Compound, Case, Theory, Remark, Result
amorphous Al2O3 with 7.2 OH per nm², "reaction O-H* + WCl5 → O-WCl4* + HCl at a full inhibitor layer of bis(dimethylamino)dimethylsilane (bound by SiMe2(NMe2)2 + H* → SiC4H12N* + C2H7N; 1.8 per nm²), 1.11 nm² cell, gas at 10 Pa", transition-state theory on optB88-vdW//r2SCAN+rVV10, "not checked against measurements; from a constrained structure, not a true saddle; one patch of a glass that a learned potential made; the slab has a lower form; the top may be a constrained point on the way into the layer; with estimated vibrations", "log10 of the net rate per site in s⁻¹ at 250 °C, ignoring competing reactions 2.3; log10 of the net rate per site in s⁻¹ at 400 °C, ignoring competing reactions 1.6; log10 of the net rate per site in s⁻¹ at 550 °C, ignoring competing reactions 1.2"
bare Ru(0001), "reaction [C2H5O]* + HfCl4 → Cl* + [C2H5O]HfCl3* at a full inhibitor layer of ethanol (bound by EtOH → C2H5O* + ½ H2; 5.7 per nm²), less one molecule per cell,, 1.57 nm² cell, gas at 10 Pa", transition-state theory on rev-vdW-DF2//r2SCAN+rVV10, not checked against measurements; an unconfirmed saddle; the separated products may be too high; with estimated vibrations, "log10 of the net rate per site in s⁻¹ at 150 °C, ignoring competing reactions 4.1; log10 of the net rate per site in s⁻¹ at 250 °C, ignoring competing reactions 4.0; log10 of the net rate per site in s⁻¹ at 350 °C, ignoring competing reactions 3.7"
bare molybdenum(110), "reaction Mo(cht)(CO)3 → Mo(cht)(CO)2* + CO* (Mo(cht)(CO)3 = tricarbonyl(cycloheptatriene)molybdenum) at a full inhibitor layer of acetylacetone (enol) (bound by Hacac → C5H7O2* + ½ H2; 3.3 per nm²), at a gas pressure of 10 Pa, in a 1.54 nm² simulation cell", transition-state theory on rev-vdW-DF2//r2SCAN+rVV10, "not checked against measurements; from a constrained structure, not a true saddle; the final products' energy is unknown; with estimated vibrations", "log10 of the net rate per site in s⁻¹ at 150 °C, ignoring competing reactions -42.9; log10 of the net rate per site in s⁻¹ at 250 °C, ignoring competing reactions -35.6; log10 of the net rate per site in s⁻¹ at 350 °C, ignoring competing reactions -30.5"
methylated a-SiO2 (SiOCH model) with 2.8 Si-CH3 and 1.4 OH per nm², "reaction O-H* + Ru(EtCp)2 → O-Ru(EtCp)* + EtCpH (Ru(EtCp)2 = bis(ethylcyclopentadienyl)ruthenium) at a full inhibitor layer of benzoic acid (bound by PhCOOH + OH* → C7H5O2* + H2O; 0.7 per nm²), at a gas pressure of 10 Pa, in a 1.45 nm² simulation cell", transition-state theory on optB88-vdW//r2SCAN+rVV10, not checked against measurements; an unconfirmed saddle; one patch of a glass that a learned potential made; the separated products may be too high; the slab may have a lower form; with estimated vibrations, "log10 of the net rate per site in s⁻¹ at 150 °C, ignoring competing reactions -19.3; log10 of the net rate per site in s⁻¹ at 250 °C, ignoring competing reactions -14.8; log10 of the net rate per site in s⁻¹ at 350 °C, ignoring competing reactions -11.8"
bare copper(111), "reaction SiH2I2 → SiH2I* + I* at a full inhibitor layer of aniline (bound by aniline → C6H6N* + ½ H2; 5.4 per nm²), less one molecule per cell,, at a gas pressure of 10 Pa, in a 1.48 nm² simulation cell", transition-state theory on optB88-vdW//r2SCAN+rVV10, "not checked against measurements; from a constrained structure, not a true saddle; the product can fall back, so it assumes a further step that takes 1 s; the top may be a constrained point on the way into the layer; with estimated vibrations", "log10 of the net rate per site in s⁻¹ at 250 °C, ignoring competing reactions -13.3; log10 of the net rate per site in s⁻¹ at 400 °C, ignoring competing reactions -13.1; log10 of the net rate per site in s⁻¹ at 550 °C, ignoring competing reactions -12.9"
a-HfO2 with a surface OH coverage of 6.7 per nm², "reaction O-H* + Hf(MeCp)2Me2 → O-Hf(MeCp)2Me* + CH4 (Hf(MeCp)2Me2 = dimethylbis(methylcyclopentadienyl)hafnium), at a gas pressure of 10 Pa, in a 1.19 nm² simulation cell", transition-state theory on r2SCAN+rVV10, "this method missed its lab check on sticking probabilities; a higher saddle may lie on the way; an approximate top, which may be no true saddle; crowded by its periodic images; one patch of a glass that a learned potential made", "log10 of the net rate per site in s⁻¹ at 150 °C, ignoring competing reactions 1.1; log10 of the net rate per site in s⁻¹ at 250 °C, ignoring competing reactions 1.5; log10 of the net rate per site in s⁻¹ at 350 °C, ignoring competing reactions 0.8; log10 of the net rate per site in s⁻¹ at 450 °C, ignoring competing reactions 0.3"
"TiN(111) surface with a full O monolayer at bulk-continuation N sites, one in three O present as O-H", "reaction O-H* + Ru(EtCp)(NC4H4) → O-Ru(NC4H4)* + EtCpH (Ru(EtCp)(NC4H4) = (ethylcyclopentadienyl)(pyrrolyl)ruthenium), at a gas pressure of 10 Pa, in a 0.93 nm² simulation cell", transition-state theory on r2SCAN+rVV10, this method missed its lab check on sticking probabilities; the path was followed in a higher electronic state; with estimated vibrations, "log10 of the net rate per site in s⁻¹ at 150 °C, ignoring competing reactions -15.6; log10 of the net rate per site in s⁻¹ at 250 °C, ignoring competing reactions -12.2; log10 of the net rate per site in s⁻¹ at 350 °C, ignoring competing reactions -10.4; log10 of the net rate per site in s⁻¹ at 450 °C, ignoring competing reactions -9.1"
amorphous Si3N4 with 4.3 NH2 and 4.3 NH per 100 Å² of surface, "reaction C5HF6O2* + H* → Hhfac at a full inhibitor layer of hexafluoroacetylacetone (enol) (bound by Hhfac + NH2* → C5HO2F6* + NH3; 1.7 per nm²), slab cell with a surface area of 1.16 nm²", transition-state theory on HSE06-D3(BJ)//r2SCAN+rVV10, r2SCAN+rVV10 missed its lab check on layers' densities and losses; its edge-sharing tetrahedra may be unusually reactive; one patch of a glass that a learned potential made; the slab has a lower form, "log10 of the net rate per site in s⁻¹ at 150 °C, ignoring competing reactions -32.1; log10 of the net rate per site in s⁻¹ at 250 °C, ignoring competing reactions -23.4; log10 of the net rate per site in s⁻¹ at 350 °C, ignoring competing reactions -17.5; log10 of the net rate per site in s⁻¹ at 450 °C, ignoring competing reactions -13.3"